Calculated properties

PBE+D3+SOC run on AgCu5I6 (Pm, No. 6), +1.5% uniaxial strain along [010], other dimensions held finished: direction-averaged hole mass m_h (harmonic mean) = 0.398 m0